Relaxed structures from a DFT study of the In vacancy at the P core of the perfect 60° dislocation in InP (F-43m)

They can include metastable forms and reference structures, such as a clean host or a free molecule. Learned potentials proposed many of the starting structures, and made any amorphous part.

The defect in the dipole's cell (In287P288, charge +1), relaxed in r2SCAN:
575
Lattice="19.6787 -20.5315 -0.9592 23.5939 20.5315 0.4259 0 0 16.707" pbc="T T T"
P 25.746 -0.472 -0.308
P 23.915 -3.849 -0.029
In 19.041 -2.972 -0.025
In 26.33 -2.99 -0.029
P 21.7 -7.261 0.141
In 24.108 -6.412 0.114
P 16.689 -3.863 0.089
P 31.573 -3.551 0.11
In 11.883 -3.048 0.149
P 21.568 -17.542 0.186
In 24.041 -16.694 0.15
P 24.164 -14.118 0.213
In 26.605 -13.268 0.234
P 26.646 -10.675 0.208
In 21.781 -9.826 0.207
In 29.072 -9.78 0.242
P 29.082 -7.169 0.16
In 16.889 -6.412 0.217
In 31.512 -6.205 0.209
In 16.831 -16.675 0.256
P 16.96 -14.119 0.324
In 19.358 -13.242 0.254
P 19.377 -10.682 0.26
In 14.62 -9.856 0.39
P 14.537 -7.323 0.407
In 34.21 -2.877 0.41
P 12.236 -10.704 0.527
In 9.74 -6.448 0.546
P 9.576 -3.905 0.547
P 42.215 -0.464 0.564
In 37.512 0.448 0.605
P 7.389 -7.341 0.731
P 35.035 -0.406 0.681
In 9.099 0.347 0.677
In 5.391 -2.96 0.834
P 38.022 2.972 0.755
P 6.395 -0.535 0.95
In 33.458 4.058 0.928
In 35.858 7.308 0.878
P 33.446 6.564 0.987
In 1.416 0.449 1.08
P 9.323 2.907 1.102
P 31.103 3.165 1.061
In 31.018 10.672 1.084
In 28.664 7.335 1.165
P 28.619 9.86 1.189
In 11.84 3.704 1.33
P 11.795 6.322 1.29
P 26.312 6.413 1.305
In 14.21 7.255 1.348
P 21.481 9.815 1.343
P 14.213 9.862 1.276
In 16.65 10.697 1.336
In 23.878 10.686 1.298
P 23.941 13.244 1.327
P 16.724 13.278 1.332
In 26.335 14.137 1.263
In 26.447 3.869 1.367
P 19.119 6.398 1.404
In 21.523 7.254 1.38
In 19.171 14.109 1.364
P 19.408 16.671 1.427
P 26.564 16.687 1.351
In 21.868 17.557 1.428
P 16.861 2.983 1.494
P 24.103 2.955 1.489
In 19.273 3.835 1.506
P 14.813 -0.489 1.621
P 29.317 -0.413 1.747
In 17.212 0.435 1.686
In 24.512 0.424 1.747
P 22.141 -0.462 1.774
In 22.645 -2.99 2.036
In 31.436 0.847 2.038
P 20.257 -3.847 2.082
P 27.665 -3.797 2.096
In 15.389 -2.988 2.105
In 30.111 -2.888 2.138
P 25.365 -7.251 2.214
In 20.475 -6.403 2.224
In 27.785 -6.374 2.233
P 17.973 -17.563 2.33
In 20.399 -16.669 2.28
P 20.542 -14.107 2.335
In 22.965 -13.258 2.304
P 22.996 -10.685 2.295
P 30.277 -10.703 2.342
In 25.417 -9.831 2.29
P 18.089 -7.264 2.307
P 32.726 -7.142 2.32
P 13.049 -3.86 2.329
In 15.815 -13.23 2.424
In 18.188 -9.816 2.353
In 13.285 -6.404 2.44
P 15.806 -10.69 2.466
In 35.201 -6.372 2.458
P 35.4 -3.794 2.504
In 11.015 -9.826 2.589
P 10.928 -7.295 2.62
In 37.923 -2.975 2.56
P 38.62 -0.474 2.682
In 41.086 0.434 2.659
In 6.26 -6.439 2.831
In 8.74 -3.085 2.82
In 34.078 0.683 2.809
P 6.365 -3.903 2.941
In 36.966 3.932 2.857
P 37.02 6.461 2.949
P 9.609 -0.663 3.048
P 34.575 3.166 2.994
P 2.644 -0.455 3.117
In 5.201 0.388 3.078
In 32.264 7.373 3.088
P 5.557 2.948 3.197
In 8.057 3.733 3.219
In 29.924 4.035 3.162
P 29.876 6.545 3.239
P 32.214 9.887 3.157
P 8.137 6.338 3.273
In 27.441 10.713 3.287
P 27.467 13.252 3.343
In 10.575 7.213 3.365
In 25.113 7.274 3.396
P 17.864 9.831 3.429
P 25.063 9.824 3.379
In 20.285 10.68 3.432
In 13.003 10.767 3.351
P 20.365 13.245 3.446
In 22.783 14.12 3.424
In 25.47 17.591 3.449
P 13.157 2.903 3.467
P 27.648 3.008 3.461
P 15.463 6.406 3.456
P 22.734 6.393 3.471
In 17.887 7.257 3.482
P 23.039 16.676 3.492
P 20.51 2.97 3.614
In 15.575 3.828 3.553
In 22.893 3.839 3.565
In 13.599 0.355 3.692
P 18.482 -0.439 3.822
In 20.877 0.425 3.82
In 28.068 0.498 3.796
P 25.744 -0.469 3.871
P 23.912 -3.848 4.148
In 18.986 -2.965 4.126
In 26.326 -2.987 4.148
P 16.622 -3.848 4.214
In 24.039 -16.707 4.342
P 21.697 -7.262 4.317
P 29.082 -7.184 4.336
In 24.105 -6.412 4.289
P 31.571 -3.557 4.285
P 21.574 -17.55 4.357
In 16.84 -16.675 4.428
P 24.169 -14.132 4.388
In 26.616 -13.302 4.407
In 19.362 -13.243 4.43
P 19.377 -10.681 4.437
P 26.651 -10.703 4.38
In 21.782 -9.828 4.382
In 29.074 -9.799 4.419
In 16.86 -6.395 4.378
In 31.51 -6.213 4.385
P 11.377 -0.657 4.381
P 16.964 -14.119 4.5
In 14.597 -9.806 4.537
P 14.487 -7.263 4.521
In 12.026 -3.11 4.559
In 34.207 -2.88 4.583
P 12.214 -10.658 4.658
P 42.251 -0.467 4.722
In 9.778 -6.559 4.774
In 37.518 0.446 4.775
P 7.385 -7.329 4.903
P 9.732 -4.059 4.908
P 35.04 -0.41 4.854
P 38.03 2.97 4.927
In 35.852 7.346 5.034
In 5.368 -2.944 5.063
In 33.461 4.066 5.101
P 6.229 -0.499 5.243
In 1.47 0.437 5.215
P 31.106 3.17 5.235
P 33.449 6.573 5.157
In 8.8 0.399 5.297
In 28.662 7.34 5.339
In 31.005 10.685 5.256
P 9.28 2.925 5.367
P 28.613 9.865 5.364
In 26.338 14.142 5.448
In 11.824 3.675 5.525
In 26.444 3.871 5.543
P 11.789 6.3 5.475
P 26.311 6.416 5.48
In 14.203 7.245 5.529
P 21.484 9.818 5.519
P 14.211 9.854 5.454
In 16.649 10.693 5.512
In 23.882 10.691 5.474
P 23.945 13.247 5.506
P 16.728 13.276 5.507
In 19.176 14.109 5.536
P 26.556 16.691 5.536
P 19.117 6.402 5.58
In 21.523 7.257 5.556
P 19.426 16.672 5.597
In 21.895 17.557 5.587
P 16.857 2.982 5.673
P 24.101 2.956 5.666
In 19.267 3.841 5.683
P 14.881 -0.496 5.862
P 22.119 -0.46 5.948
P 29.322 -0.412 5.919
In 17.248 0.437 5.898
In 24.496 0.422 5.921
P 20.226 -3.841 6.236
In 22.622 -2.989 6.201
In 31.441 0.85 6.208
P 27.667 -3.798 6.268
In 15.462 -2.985 6.319
In 30.113 -2.888 6.312
P 25.366 -7.257 6.383
In 20.458 -6.397 6.39
In 27.785 -6.376 6.404
P 17.979 -17.566 6.502
In 20.407 -16.676 6.457
P 20.546 -14.114 6.508
In 22.97 -13.264 6.481
P 22.998 -10.691 6.468
P 30.276 -10.715 6.523
In 18.176 -9.807 6.52
In 25.419 -9.837 6.459
P 18.068 -7.252 6.469
P 32.725 -7.148 6.496
In 15.809 -13.212 6.587
P 15.787 -10.666 6.614
In 35.198 -6.375 6.631
P 13.175 -3.949 6.649
In 13.329 -6.474 6.658
P 35.398 -3.797 6.675
In 37.92 -2.975 6.722
In 11.03 -9.883 6.78
P 10.974 -7.367 6.84
P 38.629 -0.477 6.848
In 41.099 0.431 6.814
In 6.266 -6.455 7.016
In 34.083 0.684 6.978
In 36.966 3.941 7.019
P 6.359 -3.92 7.145
In 8.738 -3.12 7.069
P 37.015 6.472 7.1
P 34.577 3.168 7.163
P 2.563 -0.45 7.333
In 5.06 0.419 7.323
In 29.923 4.031 7.335
In 32.261 7.366 7.259
P 32.212 9.879 7.321
P 5.531 2.96 7.413
P 29.873 6.541 7.411
In 8.031 3.753 7.48
P 8.129 6.348 7.48
In 27.438 10.711 7.466
In 13 10.76 7.529
P 27.466 13.249 7.526
P 9.451 -0.681 7.591
P 27.647 3.005 7.635
P 15.452 6.39 7.636
P 22.732 6.392 7.647
In 10.576 7.197 7.557
In 25.111 7.273 7.572
P 17.859 9.823 7.606
P 25.06 9.822 7.556
In 20.28 10.674 7.607
P 20.359 13.24 7.622
In 22.776 14.117 7.601
In 25.456 17.582 7.638
P 13.136 2.875 7.653
In 15.556 3.808 7.731
In 22.89 3.838 7.742
In 17.877 7.248 7.659
P 23.026 16.673 7.673
P 20.507 2.969 7.789
In 13.519 0.312 7.863
P 25.744 -0.471 8.038
P 18.485 -0.442 8.037
In 20.878 0.426 8.013
In 28.068 0.495 7.966
P 23.907 -3.85 8.309
In 19.016 -2.966 8.32
In 26.323 -2.99 8.317
P 16.659 -3.848 8.434
P 21.568 -17.543 8.549
In 21.777 -9.828 8.549
P 21.692 -7.261 8.48
P 29.083 -7.175 8.508
In 24.101 -6.413 8.454
P 31.574 -3.553 8.459
In 16.834 -16.675 8.594
In 24.04 -16.692 8.566
P 24.164 -14.119 8.577
In 26.607 -13.277 8.604
In 19.359 -13.243 8.598
P 19.371 -10.681 8.6
P 26.648 -10.683 8.558
In 29.073 -9.787 8.592
In 16.877 -6.398 8.569
In 31.512 -6.208 8.559
P 16.958 -14.117 8.66
In 14.613 -9.839 8.728
P 14.521 -7.302 8.738
P 11.339 -0.65 8.746
P 12.237 -10.71 8.839
In 12.022 -3.101 8.77
In 34.213 -2.877 8.756
P 42.206 -0.469 8.908
In 37.523 0.45 8.941
In 9.792 -6.611 8.965
P 35.045 -0.407 9.024
P 7.394 -7.364 9.074
P 9.757 -4.113 9.126
P 38.023 2.978 9.095
In 35.862 7.303 9.211
In 5.356 -2.988 9.274
In 33.459 4.056 9.273
P 33.448 6.561 9.328
In 1.4 0.455 9.42
P 31.105 3.16 9.406
In 31.009 10.653 9.428
P 6.094 -0.506 9.486
In 28.66 7.327 9.514
P 28.612 9.851 9.539
P 9.241 2.9 9.627
P 14.204 9.841 9.632
In 26.325 14.127 9.628
In 11.801 3.622 9.722
In 26.445 3.867 9.717
P 11.778 6.267 9.666
P 26.308 6.409 9.655
In 14.188 7.227 9.709
In 21.515 7.248 9.731
P 21.476 9.809 9.694
In 16.64 10.684 9.688
In 23.874 10.682 9.651
P 23.932 13.239 9.683
P 16.717 13.268 9.682
In 19.162 14.102 9.709
P 26.537 16.677 9.725
In 8.574 0.414 9.752
P 24.102 2.953 9.839
P 19.111 6.389 9.755
P 19.395 16.666 9.768
In 21.851 17.555 9.752
P 16.843 2.967 9.851
In 19.257 3.826 9.859
P 14.788 -0.501 10.105
P 22.143 -0.466 10.12
P 29.318 -0.414 10.094
In 17.191 0.418 10.092
In 24.513 0.422 10.096
P 20.258 -3.85 10.418
P 27.664 -3.796 10.441
In 22.646 -2.995 10.38
In 31.442 0.839 10.376
In 15.469 -2.973 10.521
In 30.112 -2.889 10.486
In 20.386 -16.666 10.636
P 22.991 -10.677 10.642
In 25.411 -9.821 10.633
P 18.089 -7.268 10.649
P 25.361 -7.244 10.556
In 20.475 -6.406 10.568
In 27.784 -6.372 10.578
P 17.962 -17.561 10.678
P 20.536 -14.104 10.684
In 22.959 -13.249 10.663
P 30.278 -10.691 10.693
In 18.186 -9.822 10.698
P 32.726 -7.138 10.671
In 15.814 -13.239 10.765
P 15.803 -10.698 10.798
In 13.331 -6.491 10.849
In 35.2 -6.37 10.808
P 13.185 -3.955 10.845
P 35.397 -3.792 10.854
In 37.918 -2.973 10.906
In 11.045 -9.946 10.952
P 10.998 -7.439 11.009
P 38.61 -0.472 11.028
In 41.073 0.436 11.002
In 6.265 -6.502 11.179
In 34.084 0.681 11.151
In 36.965 3.93 11.202
P 6.373 -3.977 11.331
In 8.784 -3.218 11.294
P 34.573 3.165 11.341
P 37.015 6.459 11.292
In 32.261 7.342 11.434
P 2.491 -0.451 11.532
In 4.953 0.471 11.51
In 29.923 4.017 11.51
P 32.215 9.852 11.496
P 5.566 2.972 11.617
P 29.87 6.526 11.586
In 27.432 10.688 11.639
P 8.125 6.379 11.662
In 10.569 7.226 11.73
In 25.108 7.262 11.747
P 25.052 9.81 11.731
In 13.004 10.773 11.702
P 27.458 13.224 11.698
P 27.645 2.999 11.81
In 8.126 3.78 11.797
P 15.45 6.381 11.813
P 22.727 6.386 11.822
In 17.874 7.239 11.832
P 17.852 9.815 11.781
In 20.271 10.666 11.782
P 20.34 13.232 11.795
In 22.753 14.107 11.772
P 22.966 16.666 11.837
In 25.377 17.583 11.787
P 13.11 2.889 11.883
In 15.551 3.797 11.911
In 22.892 3.833 11.915
P 20.51 2.964 11.963
In 28.071 0.491 12.145
P 18.518 -0.455 12.184
P 25.748 -0.473 12.219
In 13.553 0.371 12.201
In 20.901 0.424 12.175
P 9.253 -0.773 12.266
P 23.915 -3.85 12.495
In 19.044 -2.975 12.495
In 26.33 -2.991 12.498
In 24.107 -6.412 12.638
P 16.695 -3.874 12.596
P 31.572 -3.55 12.636
P 21.546 -17.535 12.724
In 24.013 -16.684 12.725
P 26.642 -10.657 12.734
In 21.779 -9.825 12.732
P 21.699 -7.26 12.665
P 29.082 -7.167 12.685
In 16.894 -6.421 12.745
In 31.512 -6.204 12.736
In 16.831 -16.678 12.781
P 16.958 -14.121 12.849
P 24.16 -14.108 12.75
In 19.356 -13.244 12.781
In 26.602 -13.245 12.771
P 19.375 -10.683 12.785
In 29.073 -9.778 12.767
In 14.618 -9.87 12.902
P 14.541 -7.338 12.907
In 34.21 -2.877 12.937
P 12.23 -10.708 13.046
In 12.04 -3.249 12.995
In 9.796 -6.758 13.128
P 42.185 -0.463 13.095
In 37.514 0.447 13.128
P 7.376 -7.416 13.245
P 35.036 -0.405 13.206
P 9.795 -4.282 13.291
P 38.021 2.972 13.28
In 5.144 -3.15 13.382
P 11.292 -0.762 13.352
In 35.859 7.304 13.402
In 33.459 4.054 13.455
P 33.445 6.56 13.513
P 5.92 -0.712 13.586
In 1.368 0.464 13.623
P 31.104 3.161 13.588
In 30.997 10.608 13.601
In 28.654 7.306 13.689
P 28.597 9.827 13.715
P 9.363 2.726 13.755
P 11.814 6.361 13.831
P 26.3 6.398 13.832
P 14.22 9.875 13.807
In 23.856 10.656 13.825
In 26.277 14.06 13.793
In 11.701 3.749 13.891
In 26.442 3.857 13.894
P 19.11 6.392 13.931
In 21.514 7.241 13.908
In 14.218 7.272 13.884
P 21.461 9.798 13.871
In 16.655 10.702 13.865
P 23.887 13.206 13.855
P 16.725 13.282 13.86
In 19.169 14.11 13.891
P 26.362 16.6 13.875
P 24.098 2.947 14.016
P 16.861 2.971 14.025
In 19.27 3.832 14.032
P 19.402 16.672 13.953
In 21.86 17.557 13.951
P 8.049 -0.642 14.133
P 14.925 -0.521 14.246
In 17.287 0.435 14.241
P 22.14 -0.467 14.3
P 29.319 -0.414 14.275
In 24.511 0.418 14.274
P 20.261 -3.851 14.607
P 27.667 -3.795 14.623
In 22.649 -2.994 14.563
In 31.439 0.844 14.565
P 25.364 -7.242 14.741
In 15.522 -3.009 14.68
In 30.114 -2.888 14.667
In 20.385 -16.664 14.822
In 22.96 -13.246 14.837
P 22.993 -10.676 14.824
In 25.413 -9.819 14.819
P 18.093 -7.269 14.836
P 32.727 -7.133 14.85
In 20.479 -6.406 14.752
In 27.786 -6.371 14.759
P 17.961 -17.562 14.863
P 20.537 -14.103 14.866
P 30.277 -10.679 14.874
In 18.186 -9.822 14.881
In 15.813 -13.234 14.951
P 15.801 -10.693 14.99
In 13.347 -6.574 15.02
In 35.201 -6.367 14.988
P 13.272 -4.051 15.009
P 35.397 -3.791 15.034
In 8.484 -3.089 15.089
In 37.918 -2.974 15.09
In 11.032 -9.927 15.165
P 10.98 -7.415 15.237
P 38.606 -0.473 15.214
In 41.068 0.436 15.196
In 34.08 0.682 15.337
P 6.217 -4.074 15.433
In 36.965 3.929 15.385
P 34.573 3.165 15.523
P 37.017 6.458 15.478
In 32.258 7.349 15.62
P 11.162 -0.682 15.682
P 2.535 -0.451 15.686
In 5.035 0.427 15.722
P 5.573 2.959 15.735
In 8.121 3.797 15.675
In 29.922 4.023 15.691
P 32.207 9.86 15.686
P 8.125 6.392 15.818
P 29.869 6.531 15.768
In 27.416 10.659 15.819
In 29.819 13.95 15.774
In 10.568 7.241 15.89
In 25.103 7.25 15.927
P 25.037 9.794 15.909
In 13.006 10.778 15.88
P 27.417 13.187 15.868
P 13.154 2.928 15.979
P 27.645 3.001 15.991
P 15.467 6.403 15.986
P 22.723 6.381 16
In 17.887 7.254 16.014
P 17.861 9.828 15.96
In 20.28 10.675 15.964
P 20.351 13.24 15.978
In 22.765 14.112 15.961
P 22.993 16.67 16.035
In 25.412 17.584 16.012
P 20.51 2.964 16.141
In 15.576 3.822 16.084
In 22.892 3.83 16.094
In 13.527 0.387 16.175
In 28.069 0.493 16.325
P 18.519 -0.452 16.372
In 20.903 0.425 16.36
